Computed values

formula; symmetry; case; functional; result
Ni7Pt5; C222, #21; -; PBEsol; "DOS near E_F (about ±0.4 eV) 1.468 states/eV per atom; electron spin polarization in an energy window around E_F -48.45 %; highest spin magnetic moment among all atomic sites 0.773 μ_B; total energy with respect to the P2 structure 16.75 meV per atom"
Nb2O12Y5; C2/m, #12; (001) in-plane biaxial strain of +2%; r2SCAN-L; DOS near E_F (about ±0.4 eV) 0.094 states/eV per atom